Crystal	Symmetry	System	measured	Functional	Remark	Surface energy [J/m²]
Fe3Co2Ni	Cmmm	(100) surface, 5.7 Å film	-	DFT-PBE	doubtful: it includes the strain energy of another functional's geometry	2.6
orthorhombic SiO2 (silicon dioxide)	#33	(010)-oriented surface, 7.1 Å thick film	SiO2 (phase not stated): mean surface energy 0.287 J/m² (surface free energy in vacuo)	BKS (force field)	doubtful	2.8
TiW4	R-3m	(0001) surface, 9.2 Å film	-	EAM (force field)	-	3.3
B2 nickel monoaluminide(110) slab	#221	8.2 Å thick film	-	WC	doubtful: it includes the strain energy of another functional's geometry	1.8
CsRbPt3S4	Fmm2	(110) surface, 5.5 Å film	-	DFT-PBEsol	-	0.8
CuBiOTe	P4/nmm	(100) surface, 6.1 Å film	-	PET-OMat-S (machine-learned potential)	-	0.4
rhombohedral ordered Mg0.5Zn0.5Te(11-20) slab	#160	11.0 Å thick film	-	MACE-MPA-0+D3(BJ) (machine-learned potential)	-	0.4
β-Si3N4	P63/m	(0001) surface, 5.8 Å film	Si3N4 (phase not stated): mean surface energy 1.8 J/m² (clean powder surface)	MACE-MPA-0 (machine-learned potential)	-	2.6
face-centered cubic palladium(001) slab	-	5.8 Å thick film	Pd (fcc, Fm-3m): mean surface energy 2.1 J/m²	DFT-PBEsol	-	1.9
orthorhombic ordered Mg0.25Cd0.25Zn0.5O(010) slab	#38	11.8 Å thick film	-	DFT (LDA)	doubtful: it includes the strain energy of another functional's geometry	2.6
rocksalt hafnium mononitride(001) slab	-	11.2 Å thick film	-	BLYP	doubtful: it includes the strain energy of another functional's geometry	1.1
monoclinic WNbGe2Si2(100) slab	#12	8.1 Å thick film	-	PET-MAD-S 1.6 (machine-learned potential)	-	1.6